Simulation summary

According to r²SCAN, Tl2Ca3O6 in C2 has a crystal density of 6.32 g/cm³, an energy relative to competing phases of 46 meV atom⁻¹ and a cohesive energy (E<sub>coh</sub>) of 4.58 eV atom⁻¹.
According to r²SCAN+rVV10, rock-salt LaP has a crystal density of 5.09 g/cm³, an energy relative to competing phases of -237 meV atom⁻¹, a cohesive energy (E<sub>coh</sub>) of 5.71 eV atom⁻¹ and an electronic density of states at the Fermi level N(E<sub>F</sub>) of 0.02 per eV per atom. Measurements on it find a density of 5.22 g/cm³ and a cohesive energy of 1050 kJ/mol (heats of formation).
At the r²SCAN level, Ni6InSb in I4/mmm shows a crystal density of 9.69 g/cm³, an energy relative to competing phases of 45 meV atom⁻¹, a cohesive energy (E<sub>coh</sub>) of 4.18 eV atom⁻¹ and an electronic density of states at the Fermi level N(E<sub>F</sub>) of 0.60 per eV per atom.
According to r²SCAN+rVV10, ZrAgAu in Cmcm has a crystal density of 11.79 g/cm³, an energy relative to competing phases of 29 meV atom⁻¹, a cohesive energy (E<sub>coh</sub>) of 4.66 eV atom⁻¹ and an electronic density of states at the Fermi level N(E<sub>F</sub>) of 0.32 per eV per atom.
At the LDA level, pyrochlore Y<sub>2</sub>Ge<sub>2</sub>O<sub>7</sub> in Fd-3m shows a crystal density of 6.10 g/cm³.
At the r²SCAN level, CsB<sub>4</sub>CN<sub>3</sub> in Cmcm shows a crystal density of 2.79 g/cm³, an energy relative to competing phases of -80 meV atom⁻¹ and a cohesive energy (E<sub>coh</sub>) of 6.29 eV atom⁻¹.
At the r²SCAN+rVV10 level, monoclinic Na3YCl6 in P21/c shows a crystal density of 2.53 g/cm³, an energy relative to competing phases of 5 meV atom⁻¹ and a cohesive energy (E<sub>coh</sub>) of 3.93 eV atom⁻¹.
According to r²SCAN, RbMgH3 in Pm-3m has a crystal density of 2.72 g/cm³, an energy relative to competing phases of 8 meV atom⁻¹ and a cohesive energy (E<sub>coh</sub>) of 2.22 eV atom⁻¹.
At the r²SCAN level, Re<sub>5</sub>Ga<sub>4</sub>Si<sub>6</sub> in P4/n shows a crystal density of 11.33 g/cm³, an energy relative to competing phases of 38 meV atom⁻¹, a cohesive energy (E<sub>coh</sub>) of 5.44 eV atom⁻¹ and an electronic density of states at the Fermi level N(E<sub>F</sub>) of 0.17 per eV per atom.
According to r²SCAN, CoRh<sub>3</sub>Ir<sub>2</sub>P<sub>3</sub> in Pmmm has a crystal density of 11.44 g/cm³, an energy relative to competing phases of 24 meV atom⁻¹, a cohesive energy (E<sub>coh</sub>) of 5.69 eV atom⁻¹ and an electronic density of states at the Fermi level N(E<sub>F</sub>) of 0.32 per eV per atom.
According to r²SCAN, AcCuS<sub>2</sub> in P2<sub>1</sub>/c has a crystal density of 6.20 g/cm³, an energy relative to competing phases of -16 meV atom⁻¹ and a cohesive energy (E<sub>coh</sub>) of 5.02 eV atom⁻¹.
At the r²SCAN+rVV10 level, rhombohedral LaAlO3 in R-3c shows a crystal density of 6.57 g/cm³, an energy relative to competing phases of -104 meV atom⁻¹ and a cohesive energy (E<sub>coh</sub>) of 7.00 eV atom⁻¹. Experimentally, LaAlO3 (R-3c) has a density of 6.51 g/cm³ (pseudocubic perovskite, single crystal, 298 K).
At the r²SCAN+rVV10 level, CdBrCl in I4/m shows a crystal density of 4.24 g/cm³, an energy relative to competing phases of 28 meV atom⁻¹ and a cohesive energy (E<sub>coh</sub>) of 2.59 eV atom⁻¹.
According to r²SCAN, Na3ZnB5O10 in #14 has a crystal density of 2.72 g/cm³, an energy relative to competing phases of -1 meV atom⁻¹ and a cohesive energy (E<sub>coh</sub>) of 5.79 eV atom⁻¹. As measured, Na3ZnB5O10 (P21/c) has a density of 2.668 g/cm³ (calculated from X-ray cell, X-ray diffraction).
At the r²SCAN level, Gd<sub>3</sub>Pd in Pnma shows a crystal density of 8.28 g/cm³, an energy relative to competing phases of 16 meV atom⁻¹, a cohesive energy (E<sub>coh</sub>) of 4.47 eV atom⁻¹ and an electronic density of states at the Fermi level N(E<sub>F</sub>) of 0.70 per eV per atom.
At the r²SCAN+rVV10 level, cubic antiperovskite Ca<sub>3</sub>SiO shows a crystal density of 2.66 g/cm³, an energy relative to competing phases of -29 meV atom⁻¹ and a cohesive energy (E<sub>coh</sub>) of 4.54 eV atom⁻¹.
At the r²SCAN level, MoReP in Pnma shows a crystal density of 12.39 g/cm³, a cohesive energy (E<sub>coh</sub>) of 5.78 eV atom⁻¹ and an electronic density of states at the Fermi level N(E<sub>F</sub>) of 0.507 per eV per atom.
According to r²SCAN+rVV10, PbCuBS<sub>3</sub> in P2<sub>1</sub>3 has a crystal density of 4.78 g/cm³, an energy relative to competing phases of 128 meV atom⁻¹ and a cohesive energy (E<sub>coh</sub>) of 4.18 eV atom⁻¹.
According to r²SCAN, W7B2 in Cmmm has a crystal density of 17.87 g/cm³, an energy relative to competing phases of 16 meV atom⁻¹ and an electronic density of states at the Fermi level N(E<sub>F</sub>) of 0.45 per eV per atom.
According to r²SCAN+rVV10, LiAlTe2 in I-42d has a crystal density of 4.03 g/cm³, an energy relative to competing phases of -56 meV atom⁻¹ and a cohesive energy (E<sub>coh</sub>) of 3.41 eV atom⁻¹.
At the r²SCAN+rVV10 level, thortveitite-type In2Ge2O7 in C2/m shows a crystal density of 5.71 g/cm³, an energy relative to competing phases of 33 meV atom⁻¹ and a cohesive energy (E<sub>coh</sub>) of 4.92 eV atom⁻¹.
At the r²SCAN level, CuZn<sub>2</sub>ScS<sub>4</sub> in P3m1 shows a crystal density of 4.05 g/cm³ and a cohesive energy (E<sub>coh</sub>) of 4.06 eV atom⁻¹.
According to r²SCAN, KLaPtO<sub>4</sub> in P-42<sub>1</sub>m has a crystal density of 6.97 g/cm³, an energy relative to competing phases of 111 meV atom⁻¹, a cohesive energy (E<sub>coh</sub>) of 5.03 eV atom⁻¹ and an electronic density of states at the Fermi level N(E<sub>F</sub>) of 0.08 per eV per atom.
According to r²SCAN+rVV10, Cs2NaAlCl6 in Fm-3m has a crystal density of 3.33 g/cm³, an energy relative to competing phases of -9 meV atom⁻¹ and a cohesive energy (E<sub>coh</sub>) of 3.61 eV atom⁻¹.
At the r²SCAN+D4 level, Zr<sub>2</sub>BBr<sub>2</sub> in R-3m shows a crystal density of 5.50 g/cm³ and an electronic density of states at the Fermi level N(E<sub>F</sub>) of 0.24 per eV per atom.
At the r²SCAN level, TaVO5 in Pnma shows a crystal density of 4.50 g/cm³, an energy relative to competing phases of -39 meV atom⁻¹ and a cohesive energy (E<sub>coh</sub>) of 6.67 eV atom⁻¹.
At the r²SCAN+rVV10 level, tetragonal LaC<sub>2</sub> in I4/mmm shows a crystal density of 5.32 g/cm³, an energy relative to competing phases of -17 meV atom⁻¹, a cohesive energy (E<sub>coh</sub>) of 6.88 eV atom⁻¹ and an electronic density of states at the Fermi level N(E<sub>F</sub>) of 0.33 per eV per atom. When it is measured, the density is 5290 kg/m³ (CaC2 type).
At the r²SCAN level, Mn3Fe6Ga3Ge2 in P4mm shows a crystal density of 7.90 g/cm³, an energy relative to competing phases of 59 meV atom⁻¹, a cohesive energy (E<sub>coh</sub>) of 3.95 eV atom⁻¹ and an electronic density of states at the Fermi level N(E<sub>F</sub>) of 0.48 per eV per atom.
At the vdW-DF3-opt2 level, NaAs<sub>4</sub>O<sub>6</sub>Br in R3m shows a crystal density of 3.90 g/cm³ and an energy relative to competing phases of 30 meV atom⁻¹.
At the r²SCAN level, Cs<sub>2</sub>CaCl<sub>4</sub> in I4/mmm shows a crystal density of 2.97 g/cm³, an energy relative to competing phases of 0 meV atom⁻¹ and a cohesive energy (E<sub>coh</sub>) of 3.76 eV atom⁻¹.
According to BEEF-vdW, Pd6As2P in I4/mmm has a crystal density of 9.14 g/cm³ and an electronic density of states at the Fermi level N(E<sub>F</sub>) of 0.54 per eV per atom.
According to r²SCAN+rVV10, MgGaAlTe<sub>4</sub> in I-4 has a crystal density of 4.71 g/cm³ and a cohesive energy (E<sub>coh</sub>) of 3.27 eV atom⁻¹.